| formula | space group | case | theory | remark | result |
|---|---|---|---|---|---|
| cubic cadmium(II) telluride | - | substitutional F impurity at the Te site (FTe), charge +1, atom: Te with 4 Cd at 2.76 to 2.87 Å, 5.4 Å from the defect | PBEsol ΔSCF on r2SCAN geometries | such values missed their lab check, which had only other elements | ΔBE(Te 3d) vs. defect-free bulk 0.34 eV |
| zinc-blende GaP | F-43m | N on P's site next to Te on P's site, charge +1, atom: Te with 4 Ga at 2.63 to 2.67 Å, part of the defect | PBEsol ΔSCF on r2SCAN geometries | such values missed their lab check, which had only other elements; one k-point can split like atoms by about 0.3 eV | ΔE$_{B}$(Te 3d) relative to Te_P (q = +1) -0.03 eV |